{"compound": "quartz (silicon dioxide)", "space_group": "P3_221", "system": "V_{O}-Mg_{Si} associate, most favourable atomic arrangement for each defect charge", "method": "r²SCAN", "remark": "not checked against measurements", "relaxation volume (charge -2, Fermi level at the valence band top) [Å³]": 11.3, "relaxation volume (charge -2, Fermi level at the conduction band bottom) [Å³]": -18.5, "slope of the formation energy with tensile biaxial strain in the (001) plane (charge -2, Fermi level at the valence band top) [meV/%]": -57, "slope of the formation energy with tensile strain under uniaxial stress along [100] (charge -2, Fermi level at the valence band top, minimum over orientations) [meV/%]": -40, "slope of the formation energy with tensile strain under uniaxial stress along [100] (charge -2, Fermi level at the valence band top, maximum over orientations) [meV/%]": -6}
{"compound": "bixbyite indium(III) oxide", "space_group": "Ia-3", "system": "N_{O}-N_{O} associate, most favourable atomic arrangement for each defect charge", "method": "DD-r2SCAN", "remark": "not checked against measurements", "relaxation volume (charge +3, Fermi level at the valence band top) [Å³]": 13.6, "relaxation volume (charge +3, Fermi level at the conduction band bottom) [Å³]": 30.6}
{"compound": "3C-silicon carbide", "system": "V_{C}-O_{C} associate, minimum-energy geometry along the jump path", "method": "r²SCAN", "remark": "a rival form or path lies close; not checked against measurements", "relaxation volume (charge +2, Fermi level at the valence band top) [Å³]": -1.5, "relaxation volume (charge +2, Fermi level at the conduction band bottom) [Å³]": -2.4}
{"compound": "A-lanthana", "system": "vanadium-on-La substitution, most favourable atomic arrangement for each defect charge", "method": "r²SCAN", "remark": "not checked against measurements", "relaxation volume (charge +1, Fermi level at the valence band top) [Å³]": -1.1, "relaxation volume (charge +1, Fermi level at the conduction band bottom) [Å³]": -0.9}
{"compound": "silicon", "system": "O_{i}-Al_{Si} associate, most favourable atomic arrangement for each defect charge", "method": "HSE06", "relaxation volume (charge -1, Fermi level at the valence band top) [Å³]": 16.3, "relaxation volume (charge -1, Fermi level at the conduction band bottom) [Å³]": 19.2, "slope of the formation energy with tensile biaxial strain in the (001) plane (charge -1, Fermi level at the valence band top, minimum over orientations) [meV/%]": -126, "slope of the formation energy with tensile biaxial strain in the (001) plane (charge -1, Fermi level at the valence band top, maximum over orientations) [meV/%]": -125, "slope of the formation energy with tensile strain under uniaxial stress along [110] (charge -1, Fermi level at the valence band top, minimum over orientations) [meV/%]": -103, "slope of the formation energy with tensile strain under uniaxial stress along [110] (charge -1, Fermi level at the valence band top, maximum over orientations) [meV/%]": -15}
{"compound": "monoclinic HfO2", "space_group": "P21/c", "system": "F on O's site next to Ti on Hf's site, in its lowest form at each charge", "method": "HSE06", "remark": "not checked against measurements", "relaxation volume (charge -1, Fermi level at the valence band top) [Å³]": 2.7, "relaxation volume (charge -1, Fermi level at the conduction band bottom) [Å³]": 2.6}
{"compound": "alpha-aluminum oxide", "system": "Na_{Al}, most favourable atomic arrangement for each defect charge", "method": "DD-r2SCAN", "remark": "not checked against measurements", "relaxation volume (charge -2, Fermi level at the valence band top) [Å³]": 9.5, "relaxation volume (charge -2, Fermi level at the conduction band bottom) [Å³]": -6.6, "slope of the formation energy with tensile biaxial strain in the (001) plane (charge -2, Fermi level at the valence band top) [meV/%]": -453, "slope of the formation energy with tensile strain under uniaxial stress along [100] (charge -2, Fermi level at the valence band top) [meV/%]": -160}
{"compound": "θ-TaN", "space_group": "P-6m2", "system": "Pt on Ta's site", "method": "r²SCAN", "remark": "not checked against measurements", "relaxation volume [Å³]": 2.2, "slope of the formation energy with tensile biaxial strain in the (001) plane [meV/%]": -122, "slope of the formation energy with tensile strain under uniaxial stress along [100] [meV/%]": -43}
{"compound": "zinc telluride", "system": "H_{i}, most favourable atomic arrangement for each defect charge", "method": "r²SCAN", "remark": "not checked against measurements", "relaxation volume (charge +1, Fermi level at the valence band top) [Å³]": 18.1, "relaxation volume (charge +1, Fermi level at the conduction band bottom) [Å³]": 34.3, "slope of the formation energy with tensile biaxial strain in the (001) plane (charge +1, Fermi level at the valence band top) [meV/%]": -51, "slope of the formation energy with tensile strain under uniaxial stress along [110] (charge +1, Fermi level at the valence band top, minimum over orientations) [meV/%]": -31, "slope of the formation energy with tensile strain under uniaxial stress along [110] (charge +1, Fermi level at the valence band top, maximum over orientations) [meV/%]": -20}
{"compound": "wurtzite GaN", "space_group": "P63mc", "system": "Rh on Ga's site, in its lowest form at each charge", "method": "r²SCAN", "remark": "not checked against measurements", "relaxation volume (charge 0) [Å³]": 4.3, "slope of the formation energy with tensile biaxial strain in the (001) plane (charge 0) [meV/%]": -150, "slope of the formation energy with tensile strain under uniaxial stress along [100] (charge 0) [meV/%]": -51}
{"compound": "B20 cobalt monosilicide", "space_group": "P2_13", "system": "P_{Co}", "method": "PBEsol", "remark": "not checked against measurements", "relaxation volume [Å³]": 7.4, "slope of the formation energy with tensile biaxial strain in the (001) plane (minimum over orientations) [meV/%]": -213, "slope of the formation energy with tensile biaxial strain in the (001) plane (maximum over orientations) [meV/%]": -82, "slope of the formation energy with tensile strain under uniaxial stress along [100] (minimum over orientations) [meV/%]": -88, "slope of the formation energy with tensile strain under uniaxial stress along [100] (maximum over orientations) [meV/%]": 6}
{"compound": "aluminum nitride", "system": "Ge_{i}, minimum-energy geometry along the jump path", "method": "HSE06", "remark": "a rival form or path lies close; not checked against measurements", "relaxation volume (charge 0) [Å³]": 23.2}
{"compound": "cubic diamond (carbon)", "system": "N_{C}-N_{C} associate, most favourable atomic arrangement for each defect charge", "method": "DD-r2SCAN", "relaxation volume (charge +1, Fermi level at the valence band top) [Å³]": 0.9, "relaxation volume (charge +1, Fermi level at the conduction band bottom) [Å³]": 1.8, "slope of the formation energy with tensile biaxial strain in the (001) plane (charge +1, Fermi level at the valence band top) [meV/%]": -46, "slope of the formation energy with tensile strain under uniaxial stress along [110] (charge +1, Fermi level at the valence band top, minimum over orientations) [meV/%]": -107, "slope of the formation energy with tensile strain under uniaxial stress along [110] (charge +1, Fermi level at the valence band top, maximum over orientations) [meV/%]": 62}
{"compound": "magnesia", "system": "Na_{Mg}-F_{O} associate, most favourable atomic arrangement for each defect charge", "method": "r²SCAN", "remark": "not checked against measurements", "relaxation volume (charge 0) [Å³]": 5.4, "slope of the formation energy with tensile biaxial strain in the (001) plane (charge 0, minimum over orientations) [meV/%]": -103, "slope of the formation energy with tensile biaxial strain in the (001) plane (charge 0, maximum over orientations) [meV/%]": -65, "slope of the formation energy with tensile strain under uniaxial stress along [110] (charge 0, minimum over orientations) [meV/%]": -49, "slope of the formation energy with tensile strain under uniaxial stress along [110] (charge 0, maximum over orientations) [meV/%]": -31}
{"compound": "Mo3Al", "space_group": "Pm-3n", "system": "H_{i}, energetically preferred site, H with 3 Mo and 1 Al neighbors", "method": "r²SCAN", "remark": "rough, from a coarse k-mesh", "relaxation volume [Å³]": 2.7}
{"compound": "rhodium silicide", "space_group": "Pnma", "system": "O_{i}, energetically preferred site, O with 3 Si and 1 Rh neighbors", "method": "r²SCAN", "remark": "rough, from a coarse k-mesh", "relaxation volume [Å³]": 9.8}